| crystal | space group | case | method | remark | formation energy [eV/atom] |
|---|---|---|---|---|---|
| BaMgLaBiO5 | Imm2 | - | PBEsol | - | -2.54 |
| LaAuO | #166 | - | MACE-MPA-0 (machine-learned potential) | - | -2.27 |
| SrAg2InGa | #44 | - | vdW-DF-C09 | doubtful: it includes the strain energy of another functional's geometry | -0.32 |
| Ti2Nb2CN3 | #12 | - | r2SCAN | - | -1.40 |
| Ru12Al2Ga | I4/m | - | SOGGA | - | -0.03 |
| Hf2ZrCrN4 | #47 | - | TM | - | -1.54 |
| Hf6Sn2Ge | P-62m | - | r2SCAN | - | -0.52 |
| V3S4 | #176 | - | LDA | doubtful: it includes the strain energy of another functional's geometry | -1.23 |
| CrPO5 | P4/n | sheet, 1 layer | LDA | doubtful: it includes the strain energy of another functional's geometry | -2.15 |
| SrCaMg2Ag4 | Pmm2 | - | PET-OMat-S (machine-learned potential) | - | -0.26 |
| YAgS2 | #5 | - | r2SCAN+D3(BJ)-ATM | - | -1.63 |
| CoNiB2 | #26 | - | r2SCAN+rVV10 | - | -0.27 |
| YPtGa4 | #63 | - | PBEsol | - | -0.70 |
| Pb3S2Se | Immm | - | r2SCAN+SOC | doubtful: it includes the strain energy of another functional's geometry | -0.56 |
| Ga4PAs2Sb | #82 | - | PBEsol | - | -0.26 |
| YNi4Sb2 | P42/mnm | - | PET-OMat-S (machine-learned potential) | - | -0.41 |
| Li3SbO4 | #13 | - | HSE06 | - | -1.94 |
| La6Mn2InGaS14 | #143 | - | MACE-MPA-0 (machine-learned potential) | not the ground state | -1.63 |
| TiNbCN | P-6m2 | - | BLYP | doubtful: it includes the strain energy of another functional's geometry | -1.20 |
| Ga5N3Se2S | #25 | - | MS2 | doubtful: it includes the strain energy of another functional's geometry | -0.36 |
| ZrTa2 | #194 | - | PET-MAD-S 1.6 (machine-learned potential) | - | -0.06 |
| Sb4S2SeTe3 | Cm | sheet, 1 layer | GAM | doubtful: it includes the strain energy of another functional's geometry | -0.01 |
| Rb2TeSeS4 | #1 | - | LDA | - | -0.67 |
| HfTiNbSi6 | Imm2 | - | PET-OMat-S (machine-learned potential) | - | -0.38 |